DFT results

With HISS, we obtain for an N vacancy near the pseudomorphic Al0.5Ga0.5N/GaN(0001) interface (d = 4.2 Å from interface 1 into GaN, (0001) Ga-face of GaN abutting Al0.5Ga0.5N, NN: 4 Ga) (remark: one site in one model; the same calculation in HSE06 missed its lab check) a transition level above valence band of GaN (+3/+1) of 0.90 eV, a transition level above valence band of GaN (+1/0) of 3.62 eV and a transition level above valence band of GaN (0/-1) of 3.67 eV.